We ran r2SCAN+rVV10 on HgSn10As30 in R-3m and found that its elongation of the equilibrium shape is 1, its flatness of the equilibrium shape is 3.51, its share of the equilibrium shape on its main form of face is 60 %, its mean surface energy of the equilibrium shape is 0.31 J/m², its formation energy of a 5 nm particle is 0.068 eV per atom and its sphericity of the equilibrium shape is 0.69. When Ba3Ag4Bi4 in Immm is calculated with r2SCAN+rVV10, the elongation of the equilibrium shape is 1.05, the flatness of the equilibrium shape is 1.23, the share of the equilibrium shape on its main form of face is 28 %, the mean surface energy of the equilibrium shape is 0.67 J/m², the formation energy of a 5 nm particle is -0.480 eV per atom and the sphericity of the equilibrium shape is 0.95. We ran r2SCAN on Hf11Sn2N10 in P63/mmc and found that its elongation of the equilibrium shape is 1, its flatness of the equilibrium shape is 4.28, its share of the equilibrium shape on its main form of face is 70 %, its mean surface energy of the equilibrium shape is 0.81 J/m², its formation energy of a 5 nm particle is -1.545 eV per atom and its sphericity of the equilibrium shape is 0.63. When Na3Ti8B18 in R-3m is calculated with r2SCAN+rVV10, the elongation of the equilibrium shape is 1, the flatness of the equilibrium shape is 8.49, the share of the equilibrium shape on its main form of face is 80 % and the mean surface energy of the equilibrium shape is 0.92 J/m². We ran r2SCAN+rVV10 on Ba6In2O in C2/m and found that its elongation of the equilibrium shape is 1.01, its flatness of the equilibrium shape is 1.09, its share of the equilibrium shape on its main form of face is 33 %, its mean surface energy of the equilibrium shape is 0.50 J/m², its formation energy of a 5 nm particle is -0.777 eV per atom and its sphericity of the equilibrium shape is 0.93. We ran r2SCAN+rVV10 on TlCaAl3Si5O16 in P-1 and found that its elongation of the equilibrium shape is 1.04, its flatness of the equilibrium shape is 4.13, its share of the equilibrium shape on its main form of face is 68 %, its formation energy of a 5 nm particle is -2.977 eV per atom and its sphericity of the equilibrium shape is 0.63. We ran r2SCAN on Co5As2 in P63cm and found that its elongation of the equilibrium shape is 1.05, its flatness of the equilibrium shape is 1, its mean surface energy of the equilibrium shape is 1.33 J/m² and its formation energy of a 5 nm particle is 0.138 eV per atom. When Lu4Ni3Si3I in P63/mmc is calculated with r2SCAN, the elongation of the equilibrium shape is 1, the share of the equilibrium shape on its main form of face is 67 % and the mean surface energy of the equilibrium shape is 0.63 J/m². When Sc3MgN in Pm-3m is calculated with r2SCAN, the elongation of the equilibrium shape is 1, the flatness of the equilibrium shape is 1, the mean surface energy of the equilibrium shape is 1.38 J/m², the formation energy of a 5 nm particle is -0.690 eV per atom and the sphericity of the equilibrium shape is 0.90. When Rb2LiFeF6 in Fm-3m is calculated with r2SCAN+U, the elongation of the equilibrium shape is 1, the flatness of the equilibrium shape is 1, the mean surface energy of the equilibrium shape is 0.37 J/m², the formation energy of a 5 nm particle is -2.935 eV per atom and the sphericity of the equilibrium shape is 0.90. We ran r2SCAN+rVV10 on SnSb2Te in R3m and found that its elongation of the equilibrium shape is 1. We ran r2SCAN+U on Sr2FeO3F in P4/nmm and found that its elongation of the equilibrium shape is 1, its flatness of the equilibrium shape is 1.49, its mean surface energy of the equilibrium shape is 0.75 J/m² and its formation energy of a 5 nm particle is -2.821 eV per atom. When HfW2O8 in C2/m is calculated with r2SCAN, the elongation of the equilibrium shape is 1.26, the flatness of the equilibrium shape is 2.39, the share of the equilibrium shape on its main form of face is 50 %, the mean surface energy of the equilibrium shape is 0.42 J/m², the formation energy of a 5 nm particle is -2.620 eV per atom and the sphericity of the equilibrium shape is 0.77. When La2YO3 in P-3m1 is calculated with r2SCAN, the elongation of the equilibrium shape is 1, the flatness of the equilibrium shape is 1.05, the share of the equilibrium shape on its main form of face is 57 %, the mean surface energy of the equilibrium shape is 0.98 J/m², the formation energy of a 5 nm particle is -2.955 eV per atom and the sphericity of the equilibrium shape is 0.92. We ran r2SCAN on antiperovskite Ti3AlC and found that its elongation of the equilibrium shape is 1, its flatness of the equilibrium shape is 1, its share of the equilibrium shape on its main form of face is 65 %, its mean surface energy of the equilibrium shape is 2.27 J/m², its formation energy of a 5 nm particle is -0.397 eV per atom and its sphericity of the equilibrium shape is 0.92. We ran r2SCAN+rVV10 on Cu2HgSnSe3S in Cm and found that its elongation of the equilibrium shape is 1, its flatness of the equilibrium shape is 1.17, its mean surface energy of the equilibrium shape is 0.51 J/m², its formation energy of a 5 nm particle is -0.240 eV per atom and its sphericity of the equilibrium shape is 0.94.